Calculated properties

formula	symmetry	case	method	result	observed
zinc-blende gallium arsenide	-	-	HSE06 with spin-orbit coupling where it matters, averaged at 300 K, over all directions	avg. mh* at the HSE06 level 0.38 m₀	hole mass 0.45 m_e (zincblende)
CaFe3Ti4O12	Im-3	-	r2SCAN+U	mass density 4.69 g/cm^3; energy above the convex hull of competing phases 29 meV per atom	-
Nb₃FeSe₆(0001) surface	#182	-	DFT-r2SCAN	work function φ 4.29 eV	-
Pr₅GeSi₂	#140	-	DFT-r2SCAN	spectral bandwidth of optical hyperbolicity 0.00 eV; metric chroma (C*) 4; L* 74; CIELAB red–green component 2; colour coordinate b* 4; smallest principal value of ħω_p 1.73 eV	-
BiZr	#63	-	vdW-DF-cx	mass density 10.12 g/cm^3; energy above the convex hull of competing phases 13 meV per atom; total DOS at the Fermi energy 0.62 per eV per atom	-
NaSnSbTe3	P3m1	-	DFT-HSE06	volume per atom 31.9 Å3/atom	-
CuHfGe₂	#129	-	r2SCAN, from the optical spectrum	Drude plasma frequency 4.87 eV	-
InMg₂SbN₄	#7	temperature: 900, bands: hse06, carriers: electrons, doping: 19	strained cells' levels (r2SCAN, without spin-orbit coupling)	conduction-band deformation potential 2.0 eV	-
ordered Sn₀.₈₇₅Ge₀.₁₂₅O₂	#71	-	Boltzmann equation in r2SCAN	max/min LTC anisotropy at 300 K (DFT-r2SCAN + BTE) 1.18; minimum over directions of the lattice thermal conductivity κl at 300 K from r2SCAN Boltzmann transport 24.66 W/(m·K); mean fractional phonon linewidth at T = 300 K from r²SCAN Boltzmann transport calculations 0.90 %; κl,avg (300 K, phonon BTE, r2SCAN) 26.36 W/(m·K)	-
Be₂Co₃Lu	#191	wavelength: 633, thickness: 10	DFT-PBEsol	color coordinate difference a* − b* -10.1	-
Hf₂Ba₃O₇	#139	gap: HSE06, wavelength: 589, thickness: 500	r2SCAN with independent particles and HSE06's gap	polarization anisotropy of the absorption onset 0.17 eV; linear absorption coefficient at a wavelength of 589 nm 0.00 per μm; theoretical maximum solar cell efficiency for a film 500 nm thick 0.0 %; high-frequency dielectric constant ε∞ in the independent-particle approximation 3.92; νd 41.2	-
HfV2O6	C2/m	-	HSE06, on the structure from r2SCAN+U	ε∞ (HSE06) 4.09	-
TiSc₂O₅	#63	-	DFT-r2SCAN	ΔEf -3.66 eV per atom	-
W₂Y₂C₃(001) surface	#12	-	DFT-r2SCAN	work function φ 4.48 eV	-
copper germanide (Cu₃Ge)	#221	-	DFT-r2SCAN	magnetic moment per atom 0.00 μB/atom	-
C₁₄Cl₂F₈	#14	-	r2SCAN+D4	shear modulus 5 GPa; E 14 GPa	-
hexagonal NiMnGe	-	-	DFT-r2SCAN	volume per atom 13.1 Å3/atom	-
Rh₅Mg₆	#71	-	DFT-r2SCAN	magnetic moment per atom 0.00 μB/atom	-
MnAl3	P63/mmc	-	r2SCAN+rVV10	largest atomic magnetic moment 2.75 Bohr magnetons; magnetisation μ0M 0.48 T; absolute spin polarisation at the Fermi level 25 %; energy gain of the FM state over the most stable alternative spin configuration 4 meV per magnetic atom	-
ordered Ge₀.₇₅Si₀.₂₅	#115	-	r2SCANh	theoretical minimum direct band gap 1.27 eV; theoretical band gap with SOC 0.91 eV; mass density 4.67 g/cm^3; energy above the convex hull of competing phases 7 meV per atom	-
Nb2Ni3Se8	Pbam	temperature: 300, bands: hse06, carriers: electrons, doping: 19	phonons at Γ and the response to a field (r2SCAN)	static dielectric constant used in AMSET 18.1; effective polar-mode energy Epo 20 meV	-
zinc pyroarsenate (Zn₂As₂O₇)	#15	-	DFT-r2SCAN	shear modulus 38 GPa; E 96 GPa	-
Ga₂HgSe₃	#51	-	G0W0 from r2SCAN (with r2SCAN's spin-orbit coupling added)	theoretical spin-orbit-corrected G0W0 minimum direct gap 1.24 eV; theoretical difference between the direct and fundamental band gaps (G0W0+SOC) 0.23 eV	-
Ti3BiTe	P21/m	-	DFT-r2SCAN	largest atomic magnetic moment 1.02 Bohr magnetons; magnetisation μ0M 0.00 T; absolute spin polarisation at the Fermi level 0.00 %; energy gain of the FM state over the most stable alternative spin configuration -19 meV per magnetic atom	-